Calculated properties

formula; symmetry; case; functional; remark; result; experiment
CsKBiF6; P3m1; -; AM05; doubtful: the average over energy may be far from the value at the Fermi level itself, and can even change the other way; electronic density of states near the Fermi level (within about 0.4 eV) 0.298 states/eV per atom; -
half-Heusler YPdSb; F-43m, no. 216; -1.2% biaxial strain in the (001) plane; PBEsol on HSE06 bands with spin–orbit coupling; -; "direction-averaged μ_e at 300 K 134.5 cm²/(V s); electron mobility (strain-plane average, 300 K) 111.5 cm²/(V s); electron drift mobility at 300 K, perpendicular to the strain plane 180.6 cm²/(V s); isotropically averaged hole mobility (T = 300 K) 1486 cm²/(V s); average hole drift mobility in the plane of strain at 300 K 1466 cm²/(V s); hole drift mobility perpendicular to the plane of strain (T = 300 K) 1526 cm²/(V s)"; -
Ba6SSe3Te2; C2/m, no. 12; -; DFT-PBEsol; -; "lowest zone-center optical phonon frequency (negative if imaginary) 39.55 1/cm; one-third of the trace of the high-frequency dielectric tensor 5.728; Tr(κ_L)/3 at 300 K 2.485 W m-1 K-1; average κ_L at 300 K (isotopically pure) 2.501 W m-1 K-1; mean long-wavelength refractive index 2.393"; -
MgGa2GeN4; I-4, no. 82; -; DFT (r2SCAN); -; calculated bandgap 2.4 eV; -
SrHfF6; R-3m; -; rev-vdW-DF2; -; relative energy E_rel (reference: Fm-3m structure) -1.14 meV/atom; -
Li4PbSb2; R-3m, no. 166; -; PET-MAD-S 1.6 (machine-learned potential); -; "single-crystal elastic constant C44 18.79 GPa; Poisson's ratio from the Hill-averaged bulk and shear moduli 0.237; longitudinal wave velocity of the polycrystalline aggregate 3.454 km s⁻¹; transverse elastic wave velocity in the polycrystal 2.028 km s⁻¹; Debye temperature from elastic wave velocities 237.5 K"; -
Cs4Br3I; Cmmm, no. 65; -; WC; doubtful: it includes the strain energy of another functional's geometry; ΔH_f -1.8 eV/atom; -
PZT 50/50 (Pb2ZrTiO6); Cm, no. 8; -; HISS; -; B_0 123 GPa; PbZr0.5Ti0.5O3 (alloy): bulk modulus 76 GPa (ceramic, sample possibly porous)
Ag5Sn; P-62m, no. 189; -; PET-OMAD-S (machine-learned potential); -; B_0 103 GPa; -
V2Ru3; I4/mmm, no. 139; -; RPA@r2SCAN; -; ΔH_f -0.2 eV/atom; -
Sr2YScPt4Zn2; C222; -; DFT (r2SCAN); without LO-TO splitting; ω_max(Γ) 238 1/cm; -
In2ZrF6; P-3m1, no. 164; -; MS0; -; m_e* 0.60 m₀; -